Q: What does r2SCAN+D3(BJ) give for Bi substituting for Ti in TiSe2O6 (R3) (1 in 4)?
A: The total spin moment ms of the cell is 1 μB and the maximum local spin moment is 0.116 μB.

Q: What does PBEsol give for the (100) surface of Mg3ZnO4 (P4/nmm) (4.5 Å film)?
A: The surface energy per unit area is 2.3 J m-2.

Task: estimate the HSE06 result for the (11-20) facet of Cd2Pb2Se5Sn (R-3m) (8.4 Å film).
Answer: EA 3.5 eV

Task: estimate the PBEsol result for a substitutional germanium impurity at the boron site (Ge_B) (next to 3 N) in AsB5N4 (Imm2) (1 in 25).
Answer: DOS near EF (about ±0.4 eV) 0.047 states/eV per atom

Q: What does HISS give for a neutral platinum self-interstitial (Pt_i) in Ca2Pt4Sn3Zn (P-4m2) (30-atom cell)?
A: The DOS near EF (about ±0.4 eV) is 0.362 states/eV per atom.

Task: estimate the HSE06 result for the neutral aluminum vacancy (V_Al) (next to 1 Ag, 2 Al, 3 Cu and 6 Ti) in AgAl4Cu3Ti4 (Amm2) (36-atom cell, from the pure elements) (remark: doubtful: it includes the strain energy of another functional's geometry).
Answer: defect formation energy 2.5 eV

Q: What does r2SCAN give for the (010) facet of La6S2SbTe3 (C2/m) (13.0 Å film)?
A: The electron work function is 2.3 eV.

Q: What does HISS give for the (100) facet of GdKNaO5Ta (P4/nmm) (8.5 Å film)?
A: The VBM depth below vacuum is 5.6 eV.

Task: estimate the HSE06 result for a substitutional nitrogen impurity at the oxygen site (N_O) (3-fold site) in AgO3Pd (Cmmm) (1 in 18).
Answer: DOS near EF (about ±0.4 eV) 0.218 states/eV per atom

Task: estimate the rev-vdW-DF2 result for the (110) surface of ZnGaBi (F-43m) (13.9 Å film) (remark: doubtful: it includes the strain energy of another functional's geometry).
Answer: surface energy per unit area 0.5 J m-2

Q: What does HSE06 give for a substitutional cobalt impurity at the iron site (Co_Fe) in FeIr7 (I4/mmm) (1 in 4)?
A: The DOS near EF (about ±0.4 eV) is 0.579 states/eV per atom, the spin polarisation near the Fermi level is -0.60 %, the total spin moment ms of the cell is 1.754 μB and the maximum local spin moment is 3.733 μB.

Q: What does r2SCAN give for a neutral Ti-on-Ta antisite in Ti2TaSn (P42/mmc) (32-atom cell)?
A: The average outward breathing displacement of the defect's nearest neighbours is 0.010 angstrom and the maximum change in position of a host atom is 0.041 angstrom.

Task: estimate the mBEEF result for a neutral Te vacancy in CdHgTe2 (P3121) (36-atom cell, from the pure elements) (remark: doubtful: it includes the strain energy of another functional's geometry).
Answer: defect formation energy 1.0 eV

Task: estimate the PBEsol result for P2TiW (P-3m1).
Answer: DOS near EF (about ±0.2 eV) 0.409 states/eV per atom, average Fermi velocity 3.285 10⁵ m/s, isotropic shear modulus μ (Hill approximation) 133.2 GPa, Young's modulus E in the Hill approximation 326.4 GPa, C11 292.1 GPa and C12 101.0 GPa

Q: What does PBEsol give for the (010) facet of S3Sc2 (C2/c) (16.3 Å film)?
A: The surface energy per unit area is 0.5 J m-2.

Task: estimate the HSE06 result for the (101) surface of ScPt5Zn4 (P4/mmm) (11.4 Å film).
Answer: DOS near EF (about ±0.2 eV) 0.237 states/eV per atom